Computed values

underdense amorphous InGaZnO4 of density 4.75 g/cm³, In atom (bonded to 5 O; 3.10 Å from the defect) at interstitial H (charge -1; as H on metal; nearest metals In at 1.8 Å, Ga at 2.8 Å, In at 3.1 Å, In at 3.1 Å and Zn at 3.2 Å)
functional: DFT (r2SCAN)
remark: such values missed their lab check, which had only other elements; a learned potential made the glass; usually not the lowest form at this charge
quadrupole coupling C_Q of ¹¹⁵In: 278 MHz
field-gradient asymmetry η: 0.39